Calculated properties

Calculations on Ti3AlO (Cmcm) with isotropic Eliashberg theory in r2SCAN yield a Tc (iso. Eliashberg, r2SCAN, incl. any SOC correction) of 0.4 K. With isotropic Eliashberg theory in r2SCAN, we obtain for Ti2Nb2C3 (C2/m) a Tc (iso. Eliashberg, r2SCAN, incl. any SOC correction) of 0.0 K. Calculations on Al12Si (Im-3) with isotropic Eliashberg theory in r2SCAN yield a Tc (iso. Eliashberg, r2SCAN, incl. any SOC correction) of 1.9 K. With isotropic Eliashberg theory in r2SCAN, we obtain for Sc3SiS2 (Immm) a Tc (iso. Eliashberg, r2SCAN, incl. any SOC correction) of 0.0 K. With isotropic Eliashberg theory in r2SCAN, we obtain for GaAl3 (Pm-3m) a Tc (iso. Eliashberg, r2SCAN, incl. any SOC correction) of 1.9 K. With isotropic Eliashberg theory in r2SCAN, we obtain for ZrGe (Cmcm) (spin-orbit: if heavy) a Tc (iso. Eliashberg, r2SCAN, incl. any SOC correction) of 0.0 K. With isotropic Eliashberg theory in r2SCAN, we obtain for ScZr3N4 (R-3m) (spin-orbit: if heavy) a Tc (iso. Eliashberg, r2SCAN, incl. any SOC correction) of 9.2 K. Calculations on CaRhAl (Pbcm) with isotropic Eliashberg theory in r2SCAN yield a Tc (iso. Eliashberg, r2SCAN, incl. any SOC correction) of 2.0 K. With isotropic Eliashberg theory in r2SCAN, we obtain for Sr2Pd7ZnP3 (I-4m2) a Tc (iso. Eliashberg, r2SCAN, incl. any SOC correction) of 0.0 K.